Simulation summary

1. Mn3TeO6 (R-3), (11-23) surface: DFT-r2SCAN (remark: may be polar) surface energy 0.67 J m-2
2. AgBiO₂ (P2₁/m): DFT-r2SCAN high-frequency dielectric constant ε_∞ (r2SCAN) 5.92